Computed values

Crystal	Space group	System	Theory	Remark	Result
amorphous InGaZnO4 (cooled at 3 K/ps)	-	O atom (bonded to 2 In, 1 Ga and 1 Zn; 3.83 Å from the defect) at interstitial H (charge -1; as H on metal; nearest metals Zn at 1.8 Å, In at 2.0 Å, Zn at 2.1 Å, Ga at 3.1 Å and Ga at 3.4 Å)	LAK on r2SCAN geometries	such values missed their lab check; a learned potential made the glass; usually not the lowest form at this charge; includes a lasting rearrangement of the glass; the sign means little, as η is near 1	quadrupole coupling C_Q of ¹⁷O -2.65 MHz
osmium monosilicide (OsSi)	Pm-3m	Si_Os–V_Os defect complex	RPBE	not checked against measurements; its lowest form is 2 × Os vacancy plus Si interstitial	binding energy (positive if they attract) (2 × Os vacancy and Si interstitial) 4.69 eV
free-standing (100) slab of antipolar orthorhombic (Pbca) HfO2 with 6 cation layers	-	indices for (a, b, c) = (10.0, 5.2, 5.0) Å, 2 HF(ads) per 26 Å² on each side	r2SCAN+rVV10	not checked against measurements	surface stress along the cell's 5.04 Å edge (positive if tensile) -1.18 N/m; surface stress perpendicular to the cell's 5.04 Å edge (positive if tensile) -0.64 N/m; magnitude of the shear surface stress along the cell's 5.04 Å edge 0.00 N/m
H_i defect in amorphous In-Zn oxide, cation ratio In:Zn = 5:1	-	structure 5, 174 atoms per cell	DD-PBE0	a learned potential made the glass; not checked against measurements	transition level below conduction band (+1/-1, between each charge's most stable site, counting only the hydride at -1) -1.00 eV; transition level below conduction band (+1/-1, between each charge's most stable site) -0.49 eV
electron-attachment-induced fragmentation of vapor-phase CF3CHO into CF2CHO⁻ and neutral F	-	parent molecule: trifluoroacetaldehyde	ωB97M-V//ωB97X-D3(BJ)	not checked against measurements	thermochemical threshold energy at 0 K 3.15 eV
β-silicon nitride	-	complex formed by an oxygen substitutional on nitrogen and a silicon antisite on the nitrogen site (ON–SiN), N site (3 × Si, 1.73–1.74 Å), q = -2	r2SCAN	such values missed their lab check	initial-state N 1s binding-energy shift from the perfect crystal (one atom 4.0 Å from the defect's centre, the higher in value of 2 sorts there) -0.85 eV
pristine Rh(111)	-	N atom (in C2CoNO3; bonded to O and Co) of reacted Co(CO)3(NO) (split into C2CoNO3 (on Rh) and CO (on Rh)), surface concentration Γ = 1.01 nm⁻²	r2SCAN ΔSCF on r2SCAN+rVV10 geometries	its lab check passed, but had no case like this; other products may be lower	core-level N 1s binding energy (from the Fermi level, calibrated to one measured line) 400.14 eV
Ni(iPr-amd)2 adsorbed on Al/Ni-terminated NiAl(110) precovered with 12.2 Al per nm²	-	1.64 nm² cell, iPr-amd: N,N'-diisopropylacetamidinate	optB88-vdW//rev-vdW-DF2	the same calculation in rev-vdW-DF2 missed its lab check on clean surfaces	adsorption energy (negative if bound) -2.15 eV